Calculated properties

| formula | symmetry | system | functional | V/N [A^3/atom] |
|---|---|---|---|---|
| Mo2NbS3Se3 | P3m1, #156 | +2.25% biaxial strain in the (0001) plane | r2SCAN+D3(BJ) | 20.1 |